First-principles data

PrYbS3 in Cmcm by DFT (r2SCAN) => maximum atomic-sphere spin moment excluding Pr 4f moments 0.72 Bohr magnetons, energy difference E_non-AM − E_AM between the most stable non-altermagnetic and altermagnetic orders -17 meV per magnetic atom